First-principles data

1. Zn2BeMgO4 (I-42m): DFT-r2SCAN absorption edge at α = 10 μm⁻¹ 4.283 eV, reflectance R at λ = 589 nm 9.574 %, n at 589 nm 1.896, extinction coefficient at 589 nm 0.000, n at 193 nm 1.970, extinction coefficient at 193 nm 0.439
2. NbSe5 (Cmcm), 2D form, 1L: rVV10 density of states within about 0.2 eV of the Fermi energy 0.359 states/eV per atom